First-principles data

V$_{3}$InC$_{2}$ in P6$_{3}$/mmc, #194
functional: DFT (r2SCAN)
formation energy: -0.51 eV/atom

Hf$_{5}$GaSb$_{3}$ in P6$_{3}$/mcm, #193
functional: DFT (r2SCAN)
formation energy: -0.62 eV/atom

Sr$_{3}$LaFe$_{2}$Ta$_{2}$O$_{12}$ in P1, #1
functional: r²SCAN+U
formation energy: -3.09 eV/atom

La$_{2}$Ga$_{3}$Al in Fmmm, #69
functional: DFT (r2SCAN)
formation energy: -0.75 eV/atom

K$_{3}$Y$_{3}$ZrS$_{8}$ in R$\bar{3}$m, #166
functional: r²SCAN+rVV10
formation energy: -2.12 eV/atom

Ag$_{6}$TcCl$_{12}$ in R$\bar{3}$, #148
functional: r²SCAN+rVV10
formation energy: -0.75 eV/atom

Nb$_{2}$ZnIn in P4/mmm, #123
functional: DFT (r2SCAN)
formation energy: -0.10 eV/atom

CrFeRuSi in F$\bar{4}$3m, #216
functional: DFT (r2SCAN)
formation energy: -0.26 eV/atom

RbNbCl$_{6}$ in R$\bar{3}$, #148
functional: r²SCAN+rVV10
formation energy: -1.82 eV/atom

KMgCl3 in Pnma
functional: DFT (r2SCAN)
formation energy: -2.21 eV/atom

Ti3Rh2Ga3 in P-62m
functional: DFT (r2SCAN)
formation energy: -0.67 eV/atom

BaNi$_{2}$Sn in R$\bar{3}$m, #166
functional: DFT (r2SCAN)
formation energy: -0.30 eV/atom